Simulation summary

According to DFT-PBE, a (001) film of Hf2Au (about 12 Å thick) has a work function of 4.05 eV.

At the DFT-PBE level, an InGaNSb(11-20) slab (P3m1) (7.7 Å film) shows a surface energy γ of 0.18 J m⁻².

At the HSE06@PBE level, a (110) slab of cesium silicofluoride (Cs2SiF6) (Fm-3m) (6.3 Å film) shows an E_vac − E_CBM of 1.17 eV.

According to DFT (LDA), a neutral C vacancy (site 1 of 8) in TiSiC2 (P3m1) (48-atom cell, from the pure elements) (remark: doubtful: it includes the strain energy of another functional's geometry) has an E_form of 1.16 eV.

At the HSE06@PBE level, the (001) surface of SnSiO4 (P21) (9.4 Å film) shows a calculated energy band gap of 4.28 eV.

According to DFT-PBEsol, Cd3TeSe2 (Cm) has a density ρ of 5.713 g/cc, a mean nearest-neighbour (NN) spacing of 2.664 Å, a lattice constant a of 22.84 Å, a b lattice parameter of 4.405 Å, a lattice parameter c of 7.195 Å and a conventional unit-cell parameter β of 90.02 °.

According to DFT (LDA), a (11-20) slab of TaNbC2 (tantalum niobium carbide) (P-6m2) (7.5 Å film) has a surface energy γ of 2.93 J m⁻².

At the PBE+D3(BJ) level, a two-dimensional structure of HfZrSe4 (hafnium zirconium selenide) (P2_1/m) (2 layers) shows an E_vac − E_CBM of 5.15 eV.